Simulation summary

compound & system & functional & remark & vacuum level step across the film (positive-polarization side minus negative-polarization side) [eV] \\
\hline
freestanding (111)-oriented ZrO2 thin film 5 cation layers thick, cut from the ferroelectric orthorhombic Pca2_1 phase & polar direction c, strained -1.5% along both in-plane directions, no surface passivation & r2SCAN on r2SCAN+rVV10 geometries & not checked against measurements; it may have no barrier to the lower form; only metastable & -1.96 \\
freestanding (111)-oriented Hf0.5Zr0.5O2 thin film 5 cation layers thick, cut from the ferroelectric orthorhombic Pca2_1 phase & P ∥ c, alternating Hf/Zr planes, ε_biaxial = -1.5%, clean & PBEsol on r2SCAN+rVV10 geometries & not checked against measurements; it may have no barrier to the lower form; only metastable & -1.96 \\
freestanding (0001)-oriented film of wurtzite ZnO (P63mc, 6 cation layers thick) & 2×2 slab model with a 36 Å² cross section, F⁻/H⁺ added to the positive/negative side, 1 per side & LDA on r2SCAN+rVV10 geometries & not checked against measurements; unsure, as the film's gap is nearly or fully closed in r2SCAN+rVV10; sensitive to the arrangement of H & -2.05 \\